PBE0 predicts that KIF4 in P4/mbm has a V/N of 20 Å3/atom.
r²SCAN predicts that MgThF6 in R-3, #148 has a calculated density of 4.84 g/cm^3, a formation energy ΔE_cp relative to the most competing phases of 81 meV/atom and a cohesive energy E_c of 5.75 eV atom⁻¹.
r²SCAN gives SrNiAl4 in Cmcm, #63 a V/N of 19 Å3/atom.
HSE06 predicts that LuHBr2 in P63/mmc has a computed lowest direct bandgap of 4.70 eV.
r²SCAN predicts that Li2Ag2SiTe4 in I-42m, #121 has a computed lowest direct bandgap of 0.96 eV.
r²SCAN predicts that SiB2O5 in Cc, #9 has a computed bandgap energy of 6.3 eV.
r2SCAN+U gives CaNi2Cl6 in Fddd, #70 a heat of formation of -1.5 eV atom⁻¹.
r²SCAN predicts that ScPt2In in P63/mmc, #194 has a heat of formation of -1.0 eV atom⁻¹.